Computed values

Calculations on CsLiTa₂O₆ (Pmm2, orthorhombic) with TASK yield a conduction-band effective mass of 0.52 mₑ. With r2SCAN+D3(BJ), we obtain for Na₂BaSrBi₂ (P-4m2, tetragonal) a conduction-band effective mass of 0.16 mₑ.